Computed values

Within DFT-r2SCAN, monoclinic ScBi₃Ru₂O₉ (scandium bismuth ruthenium oxide) (No. 12) (at 20 GPa) is found to have a cell parameter a of 16.39 Å, a unit-cell parameter b of 5.583 Å, a lattice parameter c of 3.881 Å, a density ρ of 9.570 g/cc, an average nearest-neighbor distance ⟨dNN⟩ of 2.025 Å and a d_max from Bi to its first coordination shell of 2.926 Å.